Calculated properties

We ran DFT (r2SCAN) on Cu_S (q = 0) (next to 2 Cu, 1 Ga and 1 Mn) in copper manganese gallium sulfide CuMnGaS3 in P1 (simulation box of 36 atoms) and found that its total spin magnetic moment of the cell is 1 Bohr magnetons and its maximum spin magnetic moment on a single atom is 4.261 Bohr magnetons. We ran DFT-PBEsol on intermetallic TiPt2 (010) in Immm (thickness t = 11.3 Å) and found that its surface formation energy is 2.8 J m⁻². When KBr (potassium bromide) in R3m is calculated with hybrid DFT (HSE06), the c44 is 7.86 GPa, the ν_H is 0.281, the polycrystalline P-wave velocity is 2.980 km s⁻¹, the isotropic aggregate V_S is 1.646 km s⁻¹ and the elastic-constant Debye temperature T_D is 163.6 K. Measurements on KBr (Fm-3m) find a longitudinal speed of sound of 3.08 km/s (298 K). Measurements on KBr (phase not stated) find a Debye temperature of 177 K (79 to 417 K, calorimetric, heat capacity Debye fit). Measurements on KBr (rock salt, Fm-3m) find a Poisson's ratio of 0.272 (293 K, Hill average of single-crystal constants, resonance) and a transverse speed of sound of 1.696 km/s (single crystal, 300 K, Hill average of single-crystal constants, ultrasonic pulse). When the (11-20) surface of BeHgZn2S4 in R3m (5.6 Å film) is calculated with vdW-DF2, the computed bandgap energy is 1.9 eV. When the lanthanum yttrium lutetium oxide La2YLuO6 in P21/c is calculated with SevenNet-0 (machine-learned potential), the bulk modulus is 135 GPa. We ran DFT (r2SCAN) on LaPt2Zn2 in I4/mmm and found that its mean atomic volume is 19 Å3/atom. We ran HISS on intermetallic Nb6Mo5Mn (001) in Immm (thickness t = 6.7 Å) and found that its density of electronic states g(E) within roughly 0.2 eV on either side of the Fermi level is 0.806 states/eV per atom. When TlPS3 (110) in Immm (thickness t = 5.1 Å) is calculated with DFT (r2SCAN), the electron affinity is 3.7 eV. When Sc substituting for Sn in chalcopyrite ZnSnAs2 in I-42d (1 in 10) is calculated with OFR2 (remark: doubtful: it includes the strain energy of another functional's geometry), the substitution energy E_sub is -0.9 eV. We ran DFT-PBEsol on the (100) surface of MgPt2Al in I4/mmm (10.2 Å film) and found that its density of electronic states g(E) within roughly 0.2 eV on either side of the Fermi level is 0.425 states/eV per atom. We ran DFT-PBEsol on intermetallic Ti5NbIr6 in Immm and found that its formation energy is -0.8 eV atom⁻¹. When a neutral La vacancy (site 1 of 3) in La3InO3 in C2/m (28-atom cell) is calculated with DFT (r2SCAN) (remark: doubtful), the density of electronic states g(E) within roughly 0.4 eV on either side of the Fermi level is 0.358 states/eV per atom.